Computed values

Crystal & Space group & System & Functional & Remark & Compression modulus [GPa] \\
\hline
ordered Mg$_{0.25}$Hg$_{0.25}$Zn$_{0.5}$S & I-42m, tetragonal & - & MACE-MPA-0 (machine-learned potential) & - & 60 \\
Heusler Co$_2$MnGa & Fm-3m, cubic & - & SevenNet-l3i5 (machine-learned potential) & - & 180 \\
ScCo$_5$ & P6/mmm, hexagonal & - & MACE-MPA-0 (machine-learned potential) & - & 168 \\
Zn5Hg2Se7 & R3m & - & Stillinger-Weber (force field) & - & 61 \\
Co5Al3 & P3m1 & - & EAM (force field) & doubtful: it relaxed to a cell whose proportions differ from the given one's by over 8% & 106 \\
K$_3$Ag$_2$AuAs$_2$ & P2$_1$/m, monoclinic & - & PET-OMat-S (machine-learned potential) & - & 22 \\
YRu4Pb6 & I-42m & - & PET-OMat-S (machine-learned potential) & - & 101 \\
YGaB2O6 & R-3 & - & r²SCAN & - & 178 \\
CrNi$_3$ & P6$_3$/mmc, hexagonal & - & MACE-MPA-0 (machine-learned potential) & not the ground state & 193 \\
Mo$_5$Al$_2$C$_3$ & R-3m, rhombohedral & - & SevenNet-l3i5 (machine-learned potential) & - & 195 \\
ScOs2 & Fd-3m & - & r²SCAN & - & 249 \\
Ti$_2$Ni$_3$Si$_4$ & P-3m1, trigonal & - & MACE-MPA-0 (machine-learned potential) & - & 133 \\
Pt$_3$Cu$_3$Ga$_2$ & Pmmm, orthorhombic & - & PET-OMat-S (machine-learned potential) & - & 171 \\
Li$_2$SiS$_2$Se & Imm2, orthorhombic & - & PET-OMAD-S (machine-learned potential) & - & 37 \\
RbTlZn2As2 & P-3m1 & - & PET-OMat-S (machine-learned potential) & - & 33 \\
Ba2SrCaTe4 & P2/m & - & GGA-PBEsol & - & 35 \\
PdNiIn$_4$ & P4/mmm, tetragonal & - & HSE & - & 89 \\
Ga$_4$Al$_3$NAs$_6$ & R3m, rhombohedral & - & PET-OMat-S (machine-learned potential) & - & 66 \\
Pb$_7$SiC$_4$ & P3m1, trigonal & - & PET-MAD-S 1.6 (machine-learned potential) & - & 43 \\
CaCdCu4O6 & P21/m & - & GGA-PBEsol & doubtful: the k-mesh, or the interpolation on it, may be too coarse & 79 \\
Sr$_3$Y$_4$O$_9$ & R3, rhombohedral & - & MACE-MPA-0 (machine-learned potential) & - & 107 \\
SnGeTe3 & P-31m & - & rev-vdW-DF2 & - & 30 \\
ZrIr$_3$Ga$_2$ & P4/mmm, tetragonal & at p = 5 GPa & GGA-PBEsol & - & 260 \\
Ba$_2$Zn$_2$In & C2/c, monoclinic & - & GGA-PBEsol & - & 31 \\
CrNi3S4 & P-43m & - & PET-OMat-S (machine-learned potential) & - & 62 \\
Ba$_2$PtPdPb$_4$ & Amm2, orthorhombic & - & MACE-MPA-0 (machine-learned potential) & - & 36 \\
CrIr$_7$ & Fm-3m, cubic & - & HSE & - & 354 \\
RbKNaSb & P-6m2, hexagonal & - & GGA-PBEsol & - & 14 \\
CrFe$_2$Ni$_9$ & P4/mmm, tetragonal & - & LDA & - & 253 \\
MgSc$_2$Ru & P4/mmm, tetragonal & - & MACE-MPA-0 (machine-learned potential) & - & 67 \\
ZnPtSn & F-43m & - & MACE-MPA-0 (machine-learned potential) & - & 85 \\
Si$_3$H$_{10}$Cl$_2$N$_2$O$_4$ & P-1, triclinic & - & rVV10 & - & 16 \\